DFT results

- reaction H2* → 2 H* on Ru(0001) precovered with 1.3 dmbd per nm², 1.59 nm² cell, dmbd: 2,3-dimethylbutadiene: r2SCAN+rVV10//rev-vdW-DF2 (remark: the same calculation in rev-vdW-DF2 missed its lab check on clean surfaces' barriers) E$_{TS}$ − E$_{IS}$, with the adsorbed reactant as initial state 0.03 eV, activation barrier for the back reaction starting from separately adsorbed products 0.74 eV, transition-state energy referenced to the vapor-phase reactant -0.61 eV
- the gas-phase reaction cyclo[C(CH3)(SiH3)CHCHCHCH] → cyclo[C(SiH3)CHCHCHCH] + CH3: ωB97M-V//PBE0-D3(BJ) (remark: not checked against measurements) 298 K enthalpy of reaction 302.4 kJ mol⁻¹
- ScNi$_2$Ga (space group Fm$\bar{3}$m, cubic): PBEsol + Boltzmann transport with electron-phonon scattering (remark: the same calculation in r2SCAN missed its lab check on Hall coefficients for a constant mean free path) ordinary Hall coefficient R$_0$ in the weak-field limit at 295 K (negative for electron-like carriers) 1.17 ×10⁻¹⁰ m³/C, μ$_{Hall}$ (T = 295 K, e-ph scattering only) 6.0 cm²/(V s)
- hydroxyl-covered α-Al$_2$O$_3$(0001) surface bearing 15.3 bridging OH groups nm⁻², reaction O-HfCl3* + H2O → O-HfCl2(OH)* + HCl (co-reactant's ligand exchange; following O-H* + HfCl4 → O-HfCl3* + HCl; the grafted Hf is bonded to one O and two OH of the surface), lateral cell area of 1.37 nm²: RPBE//r2SCAN+rVV10 (remark: r2SCAN+rVV10 missed its lab check on barriers) E$_a$ from the adsorbed state 0.60 eV, E$_{TS}$ relative to separated reactants 0.27 eV, energy barrier of the reverse surface reaction, from adsorbed products 0.13 eV, overall activation energy, largest rise from any state to a later one, with desorption included 0.69 eV
- gaseous Rh(EtCp)2, name: bis(ethylcyclopentadienyl)rhodium: B2GP-PLYP-D3(BJ)//ωB97X-D3(BJ) (remark: not checked against measurements) vertical IP 4.44 eV, adiabatic IE 4.24 eV
- added ruthenium atom in amorphous SiO$_2$ with OH/Si = 1/6, q = -1, midgap Fermi level, mean over the most stable site in each supercell: r2SCAN+rVV10 on r2SCAN geometries (remark: not checked against measurements; the glass is a bond-switching model) solution energy with respect to elemental bulk Ru 5.65 eV, insertion energy relative to an isolated Ru atom -1.02 eV
- clean Rh(111), C atom (in CHO2; bonded to 2 O, and to Rh of the surface) of reacted HCOOH (split into CHO2 (on Rh) and H (on Rh)), adsorbate coverage of 1.01 per nm²: r2SCAN on r2SCAN+rVV10 geometries (remark: other products may be lower) Bader charge on C in the ground state 1.41 e, C Bader charge (core-hole state, incl. hole charge) 0.42 e, screening electrons gained by the adsorbate with the core hole (Bader count, which overstates charge transfer) 0.98
- the gas-phase dissociative ionization e⁻ + C2H → CH + C⁺ + 2 e⁻, parent molecule: ethynyl radical: CCSD(T)//ωB97X-D3(BJ) (remark: not checked against measurements) thermochemical threshold at 0 K 18.71 eV
- amorphous HfO2 with 6.7 OH per nm², H2O adsorbed on a full inhibitor layer of acetic acid (bound by AcOH + OH* → C2H3O2* + H2O; 6.7 per nm²), 1.19 nm² cell: r2SCAN+rVV10 (remark: one patch of a glass that a learned potential made) Δμ$_z$ of the cell on adsorption, with z along the outward normal and positive meaning positive end outward -0.21 e Å, shift in the adsorption energy due to zero-point vibrations 0.11 eV
- amorphous SiO$_2$ film surface with an areal OH density of 4.1/nm², methanethiol adsorbed, slab cell with a surface area of 1.45 nm²: HSE06-D3(BJ)//r2SCAN+rVV10 (remark: not checked against measurements; one patch of a glass that a learned potential made; the slab has a lower form) molecular adsorption energy (negative if bound) -0.76 eV
- amorphous indium-gallium oxide (3:1 In:Ga), O atom (bonded to 4 In; 3.37 Å from the defect) at interstitial H (charge -1; as a hydroxyl; nearest metals Ga at 2.5 Å, Ga at 2.5 Å, In at 2.5 Å, In at 2.6 Å and In at 2.7 Å): r²SCAN (remark: such values missed their lab check; a learned potential made the glass; metals trap two of the electrons, and in HSE06 such forms are almost never as stable as charge +1) ¹⁷O quadrupole coupling constant (C_Q) -1.68 MHz, quadrupole asymmetry parameter η 0.62
- amorphous indium-zinc oxide (1:1 In:Zn), O atom (bonded to 3 In and 1 Zn; 2.63 Å from the defect) at an O vacancy holding two H (charge +2; as one H on metal and a hydroxyl; the missing O was bonded to 4 In; nearest metals In at 1.9 Å, In at 2.2 Å, In at 2.3 Å, In at 2.3 Å and Zn at 3.5 Å): r²SCAN (remark: not checked against measurements; a learned potential made the glass; without the cell's charged background, about 0.2 eV higher per unit of positive charge; with the core hole its sign may differ) O 1s BE shift (initial state only) vs. mean O BE of the defect-free film 0.30 eV, initial-state oxygen 1s core-electron binding energy minus that of the same atom without the defect 0.35 eV
- the first intermediate in the aqueous cleavage of the Si-N bond of Si(NH2)3-NHSiH3 (a cluster model of silicon nitride) by NH3, 3 further explicit waters, etchant at 1 mol/L, associative path; at this point: adduct: ωB97M-V/SMD//B3LYP-D4 Si(central)–N(leaving) Wiberg index 0.74, IAO charge on the central Si atom 1.68 e, IAO atomic charge on the departing N atom -1.17 e
- Si$_2$H$_6$ adspecies on the Si termination of tetragonal MoSi$_2$(112): r2SCAN+rVV10//rev-vdW-DF2 (remark: the same calculation in rev-vdW-DF2 missed its lab check on binding energies) adsorption Gibbs free energy ΔG$_{ads}$(T, p) at T = 200 °C and p = 10 Pa, harmonic approximation 0.71 eV, adsorption Gibbs free energy ΔG$_{ads}$(T, p) at T = 300 °C and p = 10 Pa, harmonic approximation 0.92 eV, adsorption Gibbs free energy ΔG$_{ads}$(T, p) at T = 400 °C and p = 10 Pa, harmonic approximation 1.13 eV
- OH-terminated anatase TiO$_2$(001) (4.7 terminal OH nm⁻²), Mo atom (in F5Mo; bonded to 5 F, and to O of the surface) of reacted MoF6 (split into F5MoO (with O from the slab, on Ti) and F (on Ti)), adsorbate coverage of 0.78 per nm²: r2SCAN on r2SCAN+rVV10 geometries (remark: the real surface's full reconstruction is left out; other products may be lower) Bader charge on Mo in the ground state 3.02 e
- the gas-phase dissociative electron attachment e⁻ + CoCp(C2H4)2 → CoCp(C2H4)⁻ + C2H4: B2GP-PLYP-D3(BJ)//ωB97X-D3(BJ) (remark: not checked against measurements; the double hybrid and the other functionals disagree; spin-contaminated) thermochemical threshold at 0 K 1.09 eV